Simulation summary

formula	case	theory	remark	result
bare Co(0001) surface	surface Co atom (bonded to 9 Co, and to Cl and Mo of the adsorbate; 0.3 Å above the adsorbate-free surface's top heavy atom) beside the adsorbed product of the step MoO2Cl* → MoO2* + Cl* (earlier: MoO2Cl2 dissociates at its bond to Cl), coverage 1.19 per nm²	PBEsol ΔSCF on r2SCAN+rVV10 geometries	its lab check passed, but had no case like this; the product may have lower forms; about the mean of a spin-split line	Co 2p3/2 CLS relative to the substrate component -0.20 eV
bare CoSi2(111), ending in a Si-Co-Si trilayer	surface Co atom (bonded to 7 Si, and to Cl of the adsorbate; 0.5 Å below the adsorbate-free surface's top heavy atom) beside reacted InCl3 (split into Cl2In (on Co and Si) and Cl (on Co and Si)), coverage 0.91 per nm²	r2SCAN ΔSCF on r2SCAN+rVV10 geometries	its lab check passed, but had no case like this; other products may be lower	Co 2p3/2 CLS relative to the substrate component -0.23 eV; initial-state contribution to the Co 2p3/2 core-level shift relative to the substrate peak -0.07 eV; Co 2p3/2 XPS shift due to final-state effects, measured from the substrate's own peak -0.16 eV